DFT results

According to r²SCAN, gadolinium titanium oxysulfide (Gd2Ti2O5S2) [I4/mmm, #139] has a shear modulus of 66 GPa and a Young's modulus of 171 GPa.